{"formula": "Re diffusion in bulk Rh", "xc": "DFT (r2SCAN)", "remark": "this method missed its lab check; not relaxed in its magnetic state", "migration barrier of the pair of substitutional Re and a vacancy on Rh sites [eV]": 2.68}